First-principles data

We ran transition-state theory on r2SCAN+rVV10 (no better than guessing on published processes) on the initial uptake of tricarbonyl(2,3-dimethylbutadiene)ruthenium after the inhibitor 3-hexyne (100 Pa; a layer with a one-molecule gap in each cell wherever it stays) on bare Ru(0001) versus methylated amorphous SiO2 (a model of SiOCH), with 2.8 Si-CH3 and 1.4 OH per nm² (precursor at 10 Pa) (remark: this method missed its lab check on sticking probabilities; first steps on ideal surfaces, not a film's selectivity; one patch of a glass that a learned potential made; the limits are for a further step that takes 1 s or no time; the slab may have a lower form; this approach missed its lab check on selectivity; uptake on Ru(0001) is rough; uptake on SiOCH may be too low) and found that its log10 uptake-rate ratio, Ru(0001) over SiOCH, at 250 °C (lower bound) is -2.1, its log10 uptake-rate ratio, Ru(0001) over SiOCH, at 350 °C (lower bound) is -1.8, its upper limit of the common logarithm of the uptake rate on Ru(0001) divided by that on SiOCH, 250 °C is -0.4 and its upper limit of the common logarithm of the uptake rate on Ru(0001) divided by that on SiOCH, 350 °C is 0.9.